Relaxed structures from a DFT study of B on C's site next to Be on C's site in C (Fd-3m)

They can include metastable forms, forms that only their symmetry keeps from distorting, and reference structures, such as a clean host or a free molecule. Many lattices were held, and may come from another functional. Learned potentials proposed many of the starting structures, and made any amorphous part.

A supercell with the defect (1 B, 1 Be and 214 C atoms, net moment 1 μB), relaxed in HSE06:
216
Lattice="0 0 10.6793 0 -10.6793 0 10.6793 0 0" pbc="T T T"
C 0.446 -10.236 0.45
C 4.003 -10.237 0.448
C 4.008 -6.676 0.444
C 7.568 -6.682 0.446
C 2.231 -4.893 0.446
C 5.788 -4.898 0.441
C 0.449 -3.112 0.448
C 4.006 -3.117 0.445
C 7.565 -3.117 0.444
C 2.226 -1.335 0.447
C 5.783 -1.341 0.447
C 7.566 -10.261 0.471
C 2.231 -8.456 0.451
C 5.774 -8.461 0.458
C 9.343 -8.459 0.452
C 0.464 -6.671 0.464
C 9.353 -4.882 0.457
C 9.345 -1.343 0.453
C 6.672 -9.353 1.342
C 3.116 -9.346 1.338
C 10.235 -9.347 1.339
C 1.343 -7.566 1.342
C 4.89 -7.568 1.339
C 8.456 -7.569 1.336
C 3.118 -5.785 1.333
C 6.677 -5.788 1.331
C 10.239 -5.784 1.338
C 1.337 -4.005 1.334
C 4.896 -4.007 1.332
C 8.455 -4.002 1.337
C 3.115 -2.226 1.335
C 6.673 -2.229 1.335
C 10.236 -2.228 1.338
C 8.452 -0.46 1.349
C 1.336 -0.446 1.338
C 4.894 -0.448 1.335
C 2.225 -10.235 2.227
C 5.781 -10.238 2.229
C 9.344 -10.238 2.229
C 0.447 -8.455 2.228
C 4.002 -8.456 2.228
C 7.563 -8.457 2.227
C 2.23 -6.673 2.227
C 5.784 -6.676 2.223
C 9.346 -6.674 2.226
C 0.449 -4.891 2.227
C 4.006 -4.894 2.223
C 7.565 -4.895 2.223
C 2.226 -3.114 2.226
C 5.784 -3.116 2.223
C 9.347 -3.113 2.227
C 0.446 -1.335 2.227
C 4.004 -1.336 2.226
C 7.564 -1.342 2.23
C 1.335 -9.345 3.116
C 4.89 -9.346 3.114
C 8.453 -9.346 3.115
C 3.114 -7.565 3.114
C 6.673 -7.565 3.112
C 10.235 -7.564 3.114
C 1.338 -5.783 3.113
C 4.894 -5.784 3.111
C 8.455 -5.783 3.111
C 3.115 -4.005 3.113
C 6.673 -4.004 3.11
C 10.236 -4.001 3.112
C 1.335 -2.224 3.115
C 4.893 -2.226 3.113
C 8.453 -2.226 3.113
C 3.114 -0.446 3.115
C 6.672 -0.449 3.115
C 10.234 -0.446 3.116
C 0.445 -10.234 4.005
C 4.003 -10.234 4.006
C 7.561 -10.235 4.003
C 2.227 -8.453 4.003
C 5.778 -8.455 3.999
C 9.343 -8.453 4.004
C 0.446 -6.67 4.001
C 4.002 -6.673 4
C 7.563 -6.673 4
C 2.226 -4.892 4.004
C 5.783 -4.892 3.998
C 9.345 -4.886 3.996
C 0.446 -3.112 4.005
C 4.004 -3.113 4.004
C 7.564 -3.109 3.997
C 2.225 -1.334 4.006
C 5.782 -1.334 4.005
C 9.344 -1.337 4.003
C 3.114 -9.344 4.895
C 6.665 -9.344 4.884
C 10.232 -9.343 4.893
C 1.34 -7.56 4.888
C 4.886 -7.564 4.884
C 8.453 -7.562 4.89
C 3.115 -5.783 4.892
C 6.672 -5.779 4.884
C 10.234 -5.773 4.882
C 1.336 -4.002 4.893
C 4.894 -4.004 4.891
C 8.452 -3.991 4.879
C 3.114 -2.224 4.894
C 6.672 -2.224 4.891
C 10.234 -2.223 4.894
C 8.449 -0.451 4.888
C 1.334 -0.443 4.896
C 4.891 -0.445 4.894
C 2.225 -10.233 5.786
C 5.782 -10.234 5.784
C 9.34 -10.245 5.774
C 4.004 -8.453 5.784
C 7.548 -8.454 5.77
C 0.455 -8.45 5.773
C 2.228 -6.671 5.784
C 5.77 -6.672 5.766
C 9.345 -6.653 5.766
C 0.446 -4.889 5.782
C 4.003 -4.891 5.781
C 7.566 -4.868 5.758
C 2.225 -3.112 5.784
C 5.781 -3.111 5.781
C 9.344 -3.11 5.781
C 0.445 -1.334 5.785
C 4.003 -1.333 5.785
C 7.561 -1.337 5.783
C 6.66 -7.555 6.648
C 8.442 -5.753 6.636
C 8.398 -9.362 6.657
C 1.335 -9.342 6.676
C 4.895 -9.344 6.675
C 3.115 -7.564 6.674
C 10.247 -7.508 6.655
C 1.343 -5.775 6.674
C 4.891 -5.782 6.668
C 3.116 -4.001 6.672
C 6.672 -3.997 6.666
C 10.235 -4 6.672
C 1.335 -2.223 6.674
C 4.89 -2.226 6.672
C 8.453 -2.224 6.672
C 6.665 -0.455 6.675
C 3.114 -0.444 6.675
C 10.232 -0.446 6.676
B 9.485 -8.593 7.426
C 7.521 -6.599 7.453
C 0.455 -10.245 7.569
C 4.004 -10.235 7.566
C 7.548 -10.249 7.565
C 2.226 -8.453 7.566
C 5.79 -8.453 7.566
C 0.459 -6.658 7.562
C 4.007 -6.674 7.563
C 2.232 -4.888 7.563
C 5.774 -4.881 7.558
C 9.343 -4.888 7.559
C 0.447 -3.111 7.564
C 4.002 -3.112 7.563
C 7.563 -3.112 7.561
C 2.227 -1.336 7.565
C 5.778 -1.34 7.564
C 9.343 -1.335 7.566
C 6.669 -5.774 8.434
C 6.66 -9.371 8.463
C 10.247 -9.363 8.51
C 3.115 -9.345 8.455
C 1.336 -7.564 8.455
C 4.898 -7.567 8.452
C 3.118 -5.784 8.453
C 10.251 -5.771 8.453
C 1.343 -3.997 8.452
C 4.89 -4 8.451
C 8.456 -4.004 8.45
C 3.114 -2.226 8.454
C 6.673 -2.227 8.453
C 10.235 -2.225 8.455
C 1.34 -0.451 8.459
C 4.886 -0.455 8.455
C 8.453 -0.449 8.456
Be 8.28 -7.439 8.58
C 5.77 -10.253 9.347
C 2.228 -10.235 9.348
C 4.007 -8.456 9.345
C 2.229 -6.674 9.344
C 5.792 -6.681 9.337
C 0.464 -4.875 9.348
C 4.008 -4.896 9.342
C 7.568 -4.893 9.337
C 2.23 -3.112 9.346
C 5.784 -3.116 9.343
C 9.346 -3.113 9.344
C 0.446 -1.338 9.348
C 4.002 -1.339 9.346
C 7.563 -1.339 9.346
C 9.345 -10.252 9.365
C 7.521 -8.566 9.42
C 0.459 -8.457 9.361
C 9.46 -6.598 9.421
C 4.891 -9.35 10.236
C 1.343 -9.345 10.244
C 3.118 -7.566 10.234
C 6.669 -7.585 10.245
C 10.251 -7.565 10.248
C 1.341 -5.784 10.235
C 4.9 -5.789 10.23
C 8.463 -5.784 10.235
C 3.118 -4.006 10.233
C 6.677 -4.008 10.231
C 10.239 -4.001 10.234
C 1.338 -2.226 10.236
C 4.894 -2.229 10.234
C 8.455 -2.228 10.236
C 6.672 -0.455 10.239
C 10.234 -0.457 10.245
C 3.115 -0.448 10.236
C 8.442 -9.382 10.265
